DFT results

| Formula | Space group | Case | Functional | Remark | Result |
|---|---|---|---|---|---|
| As2 Ca1 Sr1 Zn1 | Cmc21, no. 36 | biaxially strained by -0.8% in the (100) plane | PBEsol | - | volume 24 Å³ per atom |
| Mn2 Sn2 Sr1 | I4/mmm, no. 139 | - | HSE06 | - | net magnetic moment 0.0 μB per atom |
| ordered In0.25Ga0.75Sb0.25As0.75 | Amm2, no. 38 | external pressure of 1 GPa | r2SCAN | without LO-TO splitting | highest zone-center phonon frequency 256 cm⁻¹ |
| Au1 Ba4 Zn1 | P4/mmm, no. 123 | - | LDA | - | density of states within about 0.2 eV of the Fermi level 1.146 states/eV per atom |